Simulation summary

Crystal & Space group & System & Theory & Remark & Result & expt. \\
\hline
ceria (CeO2) & Fm-3m & -1.5% biaxial strain in the (110) plane & PBEsol & - & lowest zone-center optical phonon frequency (negative if imaginary) 281.3 cm^-1; average electronic part of the relative permittivity 7.699; n$_{avg}$ (long-wavelength limit, mean over directions) 2.775 & unstrained CeO2 (cubic, Fm-3m): refractive index 2.2 (at 5000 nm); unstrained CeO2 (fluorite, Fm-3m): electronic permittivity 5.31 \\
MnO & P63mc & on the lattice of CdO & SCAN & - & max. atomic spin moment m$_s$ 4.557 Bohr magnetons & unstrained MnO (Fm-3m): ordered moment 5 μB (for Mn, neutron diffraction) \\
kesterite-type SnCu$_2$MgSe$_4$ & - & - & r2SCAN & - & mean atomic volume 24 Å³/atom & - \\
rhombohedral RbGeH$_3$ & R3m, #160 & with the lattice vectors of CsGeH$_3$ & GW (G₀W₀@r2SCAN) & - & computed E$_g$ (direct) 3.539 eV & - \\
tetragonal Mo$_7$Ta & P4/mmm, #123 & - & r2SCAN & - & mean atomic volume 16 Å³/atom & - \\
rhombohedral Al$_4$HgSb$_4$S & R3m, #160 & - & WC & - & average electron effective mass 0.10 m_e & - \\
cubic Sn$_6$SiO$_8$ & F-43m, #216 & - & LDA & doubtful: it includes the strain energy of another functional's geometry & enthalpy of formation -1.8 eV per atom & - \\
orthorhombic MoTaNb$_2$ & Cmm2, #35 & - & MACE-MPA-0 (machine-learned potential) & without LO-TO splitting & top zone-centre optical mode 207 cm^-1 & - \\
triclinic Sr$_4$Br$_3$ClI$_4$ & P1, #1 & - & LDA & doubtful: it includes the strain energy of another functional's geometry & enthalpy of formation -2.4 eV per atom & - \\
rhombohedral NiCaF$_6$ & R-3, #148 & - & r2SCAN & - & static dielectric constant ε$_0$ 6 & - \\
InGaBAlP4 & Pm & -3.6% uniaxial strain along [001] & MACE-MPA-0 (machine-learned potential) & - & lowest zone-center optical phonon frequency (negative if imaginary) 67.97 cm^-1 & - \\
trigonal Ta$_4$Ba$_5$O$_{15}$ & P-3m1, #164 & ε = +1.6% along [1-100], all other strain components zero & PBEsol & without LO-TO splitting & top zone-centre optical mode 840 cm^-1 & - \\